Simulation summary

r2SCAN meta-GGA run on tetragonal PbBiO2Cl in I4mm, #107 finished: total magnetic moment per atom = 0.00 Bohr magnetons per atom